HISS gives an undercoordinated Si site (three C neighbors, one dangling bond) to which O has been added near the boundary between SiO2 and the polar planes of 4H-SiC (model 3) (interface 1 (SiO2 on the silicon face, (0001), of 4H-SiC), 0.7 Å into the 4H-SiC) (remark: one site in one model; shallow levels aren't counted; a lower structure may be missing; the passivant also bonds to other atoms; the defect moves or rebonds away from this site) an equilibrium charge state for EF = E_VBM of 4H-SiC of 1 e and a thermodynamically stable charge state with the Fermi level at the 4H-SiC CBM of -1 e.
r2SCAN gives interstitially incorporated C close to where the Al2O3 film meets the 4H-SiC(0001) substrate (4.4 Å into amorphous Al2O3 from interface 2 (C face, (000-1), of 4H-SiC), bonded to 1 Al + 2 O at charge +2 and to 3 Al + 1 O at charge -2) (remark: one site in one model; shallow levels aren't counted; includes a wider rearrangement of the stack; the defect moves or rebonds away from this site) an equilibrium charge state for EF = E_VBM of 4H-SiC of 2 e and a thermodynamically stable charge state with the Fermi level at the 4H-SiC CBM of -2 e.